First-principles data

Formula	Symmetry	Theory	Result
SrFe2Sb2	P-3m1	LDA	density of states within about 0.2 eV of the Fermi energy 0.780 states/eV per atom; degree of spin polarisation around E_F -34.39 %; largest atomic spin magnetic moment 2.086 μB
RbGaSbH	#156	PBEsol	second-order elastic constant C13 13.35 GPa; second-order elastic constant C33 29.91 GPa; second-order elastic constant C44 15.44 GPa; ν_VRH 0.237; longitudinal wave velocity of the polycrystalline aggregate 3.339 km/s; transverse elastic wave velocity in the polycrystal 1.960 km/s